Simulation summary

When Pt<sub>7</sub>Cu intermetallic in Fm-3m, no. 225 is calculated with r²SCAN, the states at the Fermi level per eV per atom of its element (Pt 5d) is 1.24 and the states at the Fermi level per eV per atom of its element (Cu 3d) is 0.16. When CuMnSn<sub>2</sub>Te<sub>5</sub> (copper manganese tin telluride) in Cmc2<sub>1</sub>, no. 36 is calculated with r²SCAN+rVV10, the nearest neighbours (Cu–Te) is 2.52 Å, the nearest neighbours (Mn–Te) is 2.74 Å and the nearest neighbours (Sn–Te) is 2.93 Å. When PrNiC<sub>2</sub> (praseodymium nickel carbide) in Amm2, no. 38 is calculated with r²SCAN, the resistivity times mean free path along worst axis is 33.2 ×10⁻¹⁶ Ω m². We ran r²SCAN on CeScSi<sub>3</sub> (cerium scandium silicide) in Cmcm, no. 63 and found that its magnetic moment is 0.0 μB/atom.